Simulation summary

- TiCrCo2 (P4/mmm), neutral Co vacancy, 32-atom cell, from the pure elements: DFT-LDA (remark: doubtful: it includes the strain energy of another functional's geometry) energy of formation 2.00 eV